| compound | symmetry | functional | intraband plasma frequency [eV] | rms band velocity at the Fermi level [×10⁵ m/s] | ρλ [×10⁻¹⁶ Ω m²] | min. plasma freq. [eV] | maximum plasma frequency [eV] | ρλ along the most favorable axis [×10⁻¹⁶ Ω m²] |
|---|---|---|---|---|---|---|---|---|
| HfMnP | Pnma | DFT (r2SCAN) | 2.09 | 3.38 | 40.5 | 1.67 | 2.36 | 31.4 |